Calculated properties

Task: estimate the r2SCAN+rVV10//rev-vdW-DF2 result for the reaction Al(N(CH3)2)(Cp)* → Al(Cp)* + N(CH3)2* on Al-terminated RuAl(100) (remark: the same calculation in rev-vdW-DF2 missed its lab check).
Answer: energy barrier for the surface reaction from the adsorbed initial state 1.35 eV

Q: What does r2SCAN+rVV10//rev-vdW-DF2 give for the reaction MoHCp2* → MoCp2* + H* on Mo/N-terminated β-Mo2N(001) (remark: the same calculation in rev-vdW-DF2 missed its lab check)?
A: The energy barrier for the surface reaction from the adsorbed initial state is 0.29 eV.

Q: What does RPBE//rev-vdW-DF2 give for the reaction Ta(CH3O)3(NH)* → Ta(CH3O)3* + NH* on N-terminated ε-TaN(10-11) (remark: the saddle has no imaginary mode on a rigid slab)?
A: The energy barrier for the surface reaction from the adsorbed initial state is 0.43 eV.

Q: What does rev-vdW-DF2 give for the reaction SiCl2I2* → SiClI2* + Cl* on Si-terminated Mo3Si(110) (remark: this method missed its lab check; the barrier may be too low, as DFT didn't follow the whole path)?
A: The energy barrier for the surface reaction from the adsorbed initial state is 0.38 eV and the transition-state energy relative to the gas-phase reactant is -1.77 eV.

Task: estimate the RPBE//rev-vdW-DF2 result for the reaction CH2OH* → HCHO* + H* on Ir(111).
Answer: energy barrier for the surface reaction from the adsorbed initial state 0.77 eV

Task: estimate the rev-vdW-DF2 result for the surface reaction CH3C(CH)N_ads → CH3CN_ads + CH_ads over W(110) (remark: this method missed its lab check).
Answer: energy barrier for the surface reaction from the adsorbed initial state 0.64 eV

Task: estimate the rev-vdW-DF2 result for SiH2F_ads → SiH2_ads + F_ads on silicon-terminated tetragonal WSi2(112) (remark: this method missed its lab check).
Answer: energy barrier for the surface reaction from the adsorbed initial state 0.68 eV

Task: estimate the RPBE//rev-vdW-DF2 result for *NH2NH → *NH2N + *H over Mo(111).
Answer: energy barrier for the surface reaction from the adsorbed initial state 1.25 eV

Q: What does rev-vdW-DF2 give for the elementary step CH3CH(CH2)CH3* + * → CH3C(CH2)CH3* + H* on Al3Ti(110) with Al termination (remark: this method missed its lab check)?
A: The energy barrier for the surface reaction from the adsorbed initial state is 1.00 eV.

Task: estimate the RPBE//rev-vdW-DF2 result for the decomposition of adsorbed TiF4 to adsorbed TiF3 and adsorbed F on silicon-terminated C54 TiSi2(111) with 17.6 preadsorbed titanium atoms per square nanometer (1.36 nm² cell) (remark: the program warned about an electronic state; the saddle has no imaginary mode on a rigid slab).
Answer: energy barrier for the surface reaction from the adsorbed initial state 0.00 eV

Q: What does RPBE//rev-vdW-DF2 give for the elementary step SiCl2CH2CHCH2* + * → SiClCH2CHCH2* + Cl* on NiSi2(111) with Si termination?
A: The energy barrier for the surface reaction from the adsorbed initial state is 0.73 eV.

Task: estimate the RPBE//rev-vdW-DF2 result for the elementary step CH3N(CH2)CHCHN(CH2)CH3* → CH3N(CH2)CHCN(CH2)CH3* + H* on the Ni-terminated (100) surface of δ-Ni2Si (axes b < a < c).
Answer: energy barrier for the surface reaction from the adsorbed initial state 1.42 eV